Computed values

| formula | case | method | remark | energy of the transition state relative to the neutral dangling bond alone and H2O in the gas [eV] |
|---|---|---|---|---|
| silicon dangling bond backed by two Si and one O near the interface of SiO2 on Si0.75Ge0.25(001) biaxially strained to Si | 0.7 Å into the Si0.75Ge0.25 from interface 2, total charge 0, reaction: Si• + H2O → Si-OH + H | r2SCAN | one path at one site in one model; the bonds that change differ from those named; the released atom ends up bonded, not free; only one step of a longer route, starting from an intermediate; not checked against measurements | 0.81 |
| Si dangling bond back-bonded to three Si atoms near the SiO2/Si(001) interface (model 3) | 0.8 Å into the Si from interface 2, total charge 0, reaction: Si• + H2O → Si-OH + H | r2SCAN | one path at one site in one model; the bonds that change differ from those named; the released atom ends up bonded, not free; an end point may not be fully relaxed; not checked against measurements | 0.78 |